DFT-r2SCAN run on ZnCo₃N₄ in P-43m finished: compression modulus = 169 GPa
DFT-r2SCAN run on Y₂MoO₅ in P-1 finished: mass per unit volume = 5.62 g/cm³, formation energy ΔE_cp relative to the most competing phases = 48 meV atom⁻¹, crystal binding energy relative to isolated atoms = 6.73 eV/atom
r²SCAN+U run on LaMoO₃ in Pnma finished: compression modulus = 177 GPa
DFT-HSE06 run on CoFeO₃ in R-3 finished: theoretical VBM–CBM gap = 3.34 eV
DFT-r2SCAN run on LiMn₂IrPt₂ in P4/mmm (remark: the magnetic order is undecided) finished: net magnetic moment μ = 0.00 μB per atom
G0W0@HSE06 with spin-orbit coupling run on Ge₂Sb in R-3m finished: signed inversion gap at the G0W0 level (negative when bands are inverted) = 0.53 eV, G0W0 class margin = 0.53 eV
DFT-r2SCAN run on Be₃WN₄ in P6₃mc finished: net magnetic moment μ = 0.00 μB per atom
optB86b-vdW run on Ag₃RuS₈ in R-3 finished: net magnetic moment μ = 0.00 μB per atom
DFT-r2SCAN run on Li₃C₂I in R3m finished: mass per unit volume = 2.50 g/cm³, formation energy ΔE_cp relative to the most competing phases = 143 meV atom⁻¹, crystal binding energy relative to isolated atoms = 3.92 eV/atom
r²SCAN+U run on FeScTaO₅ in Cc finished: theoretical smallest valence-to-conduction band separation at the same k-point = 2.72 eV
DFT-r2SCAN run on Th₂MnFeCo₂Si₄ in P-4m2 finished: E_form = -0.66 eV/atom
DFT-r2SCAN run on Hg₂ZnO₂ in C2 finished: E_form = -0.76 eV/atom